DFT (PBE) predicts that the neutral Sb vacancy (V_Sb) in CuAu-ordered Ga2SbAs (32-atom simulation cell) has a mean outward shift of the defect site's first shell of neighbours of -0.491 Å and a largest shift of a host atom of 0.691 Å.